Formula, Symmetry, Functional, E_form [eV atom⁻¹]
Ta4NiAl11, C222, DFT-LDA, -0.31
RuCoB₂, I4̄m2, PET-OMat-S (machine-learned potential), -0.24